## PbClI (Pnma)
GW (G0W0 from PBE) results
calculated lowest direct band-gap energy E_dir: 3.565 eV